An O atom (bonded to 3 In and 1 Zn; 2.87 Å from the defect) at interstitial H (charge -1; as a hydroxyl; nearest metals In at 2.6 Å, In at 2.6 Å, Ga at 2.6 Å, In at 3.0 Å and In at 3.1 Å) in amorphous phase of In-Ga-Zn-O with 2:1:1 cation stoichiometry was studied in LAK on r2SCAN geometries (remark: such values missed their lab check; a learned potential made the glass; it may ionize in a larger cell; metals trap two of the electrons, and in HSE06 such forms are almost never as stable as charge +1; includes a lasting rearrangement of the glass), where its ¹⁷O NMR quadrupolar coupling parameter C_Q equals -0.99 MHz.
Within r2SCAN with semicore states, an O atom (bonded to 1 In, 1 Ga and 2 Zn at 1.93 to 2.22 Å) in amorphous phase of In-Ga-Zn-O with 1:1:4 cation stoichiometry (pristine structure from quench run 3) (remark: such values missed their lab check; a learned potential made the glass) is found to have a ¹⁷O NMR quadrupolar coupling parameter C_Q of -3.14 MHz.